Computed values

1. AgBC$_{4}$NP$_{3}$ [R3m, No. 160]: DFT-PBEsol (remark: doubtful: the cell and its end members may not have kept one structure) enthalpy of mixing ΔH$_{mix}$ from the P-43m end members AgBC$_{4}$N$_{4}$ and AgBC$_{4}$P$_{4}$ -24.34 meV per atom